DFT results

According to SevenNet-0 (machine-learned potential), Ga7AlN5As3 [P3m1] ((0001) biaxial strain, ε = -4.5%) has a lowest zone-centre optic mode frequency (negative when imaginary) of 38.97 1/cm.
At the MS-B86bl level, Mg3AlB8 [P6/mmm] shows a mean atomic volume of 9.4 Å³ per atom.
According to HSE12s, DyCoSi3 [I4mm] has a net spin moment of 0.92 μ_B/atom.
According to r²SCAN, SnPbSi6 [P-42m] has an elastic stiffness coefficient c44 of 58.60 GPa, an isotropic Poisson ratio (VRH) of 0.232, a polycrystalline longitudinal elastic wave velocity vl of 5.676 km/s, a vt (polycrystal) of 3.353 km/s and an elastic-constant Debye temperature TD of 384.4 K.
According to SCAN, RbGaO2 [I-42d] has a hole effective mass (harmonic mean over directions) of 3.624 m₀.
According to r²SCAN, RbYIn2Cl6 [R3] has a calculated band-gap energy of 4.01 eV.
At the r2SCAN+D3(BJ) level, BiSbAlS4I [Cm] shows a mean atomic volume of 25.1 Å³ per atom.
According to DD-r2SCANH, Be2CuScTe4 [I-42m] has a calculated minimum direct energy gap of 2.395 eV.
At the HISS level, TaWSe3Te [P3m1] (strained +3% in shear between [0001] and [1-100]) shows a calculated band-gap energy of 0.00 eV.
At the r²SCAN level, K2Mg3GeP4 [C222] shows a me* of 0.42 m₀.
At the HISS level, MgCd2Zn2O5 [Imm2] shows a calculated band-gap energy of 2.57 eV.
At the WC level, Rb5NaO2Te [P4/mmm] shows a me* of 0.35 m₀.
At the GGA-PBEsol level, Ru2Ga3 [I4/mmm] shows an enthalpy of formation of -0.34 eV atom⁻¹.
At the rMS-RPBEl level, V2MoP3 [R32] shows an enthalpy of formation of -0.74 eV atom⁻¹.
According to GGA-PBEsol, BaSc2Mg [Fm-3m] has a mean atomic volume of 27.9 Å³ per atom.
At the SevenNet-0 (machine-learned potential) level, Sc2AuZnSi2 [P-6m2] shows a G_Hill of 22.39 GPa, a Hill-averaged Young's modulus of 61.96 GPa, an elastic stiffness coefficient c11 of 160.0 GPa, an elastic stiffness coefficient c12 of 115.8 GPa, an elastic stiffness coefficient c13 of 72.51 GPa and an elastic stiffness coefficient c33 of 76.02 GPa.